Simulation summary

1. CuHg2AlS4 (I-42m, No. 121): HSE (remark: without LO-TO splitting) highest-frequency Γ mode without LO–TO splitting 418 cm^-1
2. LiCuGa2Se4 (I-4, No. 82), under uniaxial strain of +1.5% in the [110] direction, other dimensions fixed: r²SCAN (remark: without LO-TO splitting) highest-frequency Γ mode without LO–TO splitting 353 cm^-1
3. ordered Ge0.7Si0.3 (Imm2, No. 44): GFN1-xTB (tight binding) (remark: without LO-TO splitting) highest-frequency Γ mode without LO–TO splitting 325 cm^-1
4. AuP2 (P21/c, No. 14): r²SCAN (remark: without LO-TO splitting) highest-frequency Γ mode without LO–TO splitting 451 cm^-1